| compound | space group | system | theory | remark | E_vac − E_CBM [eV] |
|---|---|---|---|---|---|
| C12H8Ag2N4 | C2/c | (100) surface, ending in half a plane of Ag over N, from the bulk band edges | r2SCAN+rVV10 | - | 3.15 |
| Fe7O8 | P-1 | (01-1) surface, ending in Fe4O4 over Fe3O4, from the bulk band edges | r2SCAN+U | - | 3.08 |
| KMgPO4·H2O | Pmn21 | (010) surface, ending in K over O, from the bulk band edges | hybrid DFT (HSE06) | - | -0.95 |
| orthorhombic BaGe2O5 (133) | #64 | 2 O (out of Ba2O10) termination above Ba2O8 (out of Ba2O10) and 4 Ge, from the bulk band edges | DFT (r2SCAN) | - | 4.21 |
| tetragonal V2Mg2SrO8 (110) | #110 | half a plane of O termination above O (out of MgV2O4), MgV2O3 (out of MgV2O4), half a plane of O and O, from the bulk band edges | DFT (r2SCAN) | - | 5.05 |
| ZrCuSiAs-type ZnLaAsO (100) | - | ZnLaAsO termination above ZnLaAsO, from the bulk band edges | hybrid DFT (HSE06) | - | 2.63 |
| tetragonal TaGaSr2O6 (101) | #87 | half a plane of Ga termination above O, from the bulk band edges | hybrid DFT (HSE06) | - | 0.02 |
| Sr4(CN2)N2 | Pnma | (100) surface, ending in Sr over N, N and Sr, from the bulk band edges | DFT (r2SCAN) | The ionisation energy lies outside the usual range, so it may be wrong | 0.14 |